Calculated properties

When Ca5Al2Bi (space group I4/mcm, No. 140) is calculated with r²SCAN, the local magnetic moment on Al is 0.07 μB and the local magnetic moment on Bi is 0.05 μB. When InIBr (space group C2, No. 5) is calculated with r²SCAN+rVV10, the volume per atom is 39.9 Å³ per atom. When Ba2Au4In2Ga (space group I4/mmm, No. 139) is calculated with r²SCAN, the plasma energy is 4.96 eV, the root-mean-square Fermi velocity is 7.73 ×10⁵ m/s, the figure of merit ρ0λ is 16.6 ×10⁻¹⁶ Ω m², the lowest Drude plasma frequency is 4.83 eV, the largest principal value of ωp is 5.20 eV and the ρ0λ along the best axis is 14.7 ×10⁻¹⁶ Ω m². We ran r²SCAN on NbRuPt2 (space group P4/mmm, No. 123) and found that its absorption cross section per particle volume (C_abs/V) for a small sphere immersed in water, 400 to 700 nm is 7.3 μm²/μm³ and its absorption cross section per particle volume (C_abs/V) for a small sphere immersed in water, 700 to 1350 nm is 2.6 μm²/μm³. When Ca2Rh3PdSb4 (space group P-4m2, No. 115) is calculated with r²SCAN, the real part of the relative permittivity at 633 nm is -4.2 and the imaginary permittivity ε″ at 633 nm is 8.2. We ran r²SCAN on YScCr2Si2C (space group Cm, No. 8) and found that its elastic constant C11 is 217 GPa, its elastic constant C12 is 53.2 GPa, its elastic constant C13 is 60.5 GPa, its elastic constant C22 is 167 GPa, its elastic constant C23 is 81.3 GPa and its elastic constant C33 is 217 GPa. We ran r²SCAN shifted to the HSE06 gap on Rb2C2O4 (dirubidium oxalate) (space group Pbam, No. 55) and found that its na(589 nm) is 1.67, its refractive index along the b axis at 589 nm is 1.61 and its refractive index for 589 nm light polarised parallel to the c-axis is 1.47. We ran r²SCAN on Pu3CSb (space group Pm-3m, No. 221) and found that its reflectivity at 450 nm is 36 %, its reflectivity at 550 nm is 44 %, its reflectivity at 633 nm is 46 % and its reflectivity at 650 nm is 46 %. We ran r²SCAN on Ti10CoSb5 (space group I422) and found that its DOS(EF) (with SOC) is 0.76 per eV per atom. We ran r²SCAN on LaCoGa4 (space group Cmcm) and found that its magnitude of e²qQ/h at the Co site is 13.1 MHz and its highest Co NQR frequency is 2.66 MHz. When Ba2CuHfSe5 (space group Cmc2_1, No. 36) is calculated with r²SCAN+rVV10, the plasma energy is 1.52 eV, the root-mean-square Fermi velocity is 2.35 ×10⁵ m/s, the figure of merit ρ0λ is 52.4 ×10⁻¹⁶ Ω m², the lowest Drude plasma frequency is 0.59 eV, the largest principal value of ωp is 2.22 eV and the ρ0λ along the best axis is 26.1 ×10⁻¹⁶ Ω m². We ran r²SCAN on Cu15Nb2V3S20 (space group P-42m, No. 111) and found that its me* (DOS) is 2.6 m0, its NC (300 K) is 1e+20 per cm³, its energy distance from the lowest conduction band to the next is 0.03 eV, its valence-band hole effective mass is 1.1 m0, its hole density-of-states effective mass is 1.4 m0 and its valence band effective density of states Nv at 300 K is 4.3e+19 per cm³. When Ca2Al3Ge (space group R-3m, No. 166) is calculated with r²SCAN, the shear modulus is 45.8 GPa, the Young's modulus E is 110 GPa, the Poisson's ratio ν is 0.20, the D_calc is 3.13 g/cm³, the bulk modulus B is 61.7 GPa and the universal anisotropy is 0.09. We ran r²SCAN+rVV10 on the 193Ir Mössbauer spectrum of Ir2Te2BrCl (space group Pmm2) and found that its average Mössbauer isomer shift (IS) referenced to iridium metal is -0.70 mm/s. We ran r²SCAN+rVV10 on Rb4AuH3 (space group Pmmm, No. 47) and found that its calculated Eg (direct) is 2.18 eV and its calculated band gap including spin-orbit coupling is 2.07 eV. We ran HSE06 on K2UOSe3 (space group Immm, No. 71) and found that its calculated energy band gap is 1.21 eV. We ran r²SCAN on CoNi2Al3 (space group P4/mmm, No. 123) and found that its distance between the nearest cobalt and aluminum atoms is 2.46 Å and its distance between the nearest nickel and aluminum atoms is 2.47 Å. When Tl5LaS4 (space group C2/m) is calculated with HSE06, the calculated Eg (direct) is 1.87 eV, the calculated band gap including spin-orbit coupling is 0.83 eV and the calculated SOC-corrected minimum direct gap is 1.67 eV. We ran r²SCAN on MgHfNi2 (space group P4/mmm, No. 123) and found that its DOS(EF) (with SOC) is 0.60 per eV per atom and its SOC-corrected cohesive energy is 4.53 eV per atom. When Na2ZnSiO4 (space group Pna21) is calculated with r²SCAN, the average QTAIM charge of Na is 0.88 e, the average QTAIM charge of Zn is 1.32 e, the average QTAIM charge of Si is 3.30 e and the average QTAIM charge of O is -1.59 e. When AgNp4O12 (space group P-1, No. 2) is calculated with r²SCAN shifted to the HSE06 gap, the index of refraction at 55° to the a-axis for a wavelength of 589 nm is 2.20, the refractive index (589 nm, 30° from c) is 2.28 and the refractive index for 589 nm light polarised at an angle of 36° to the b-axis is 2.36. We ran r²SCAN on ScIr6Si4 (space group P-6m2, No. 187) and found that its imaginary part of the interband dielectric function at 3 eV is 15 and its imaginary part of the interband dielectric function at 5 eV is 11. We ran r²SCAN on Sr4MgRh3O12 (space group Im-3m, No. 229) and found that its plasma energy is 2.50 eV, its root-mean-square Fermi velocity is 3.12 ×10⁵ m/s, its figure of merit ρ0λ is 34.0 ×10⁻¹⁶ Ω m² and its transport spin polarisation is 54 %. We ran r²SCAN on the 99Ru Mössbauer spectrum of MgRuPtGa (space group Pmmm) and found that its δ(Ru) relative to metallic Ru is -0.62 mm/s, its Ru quadrupole coupling constant is 0.22 mm/s, its Ru-site Vzz is 2.82 ×10²¹ V/m² and its asymmetry parameter η of the Ru EFG tensor is 0.59.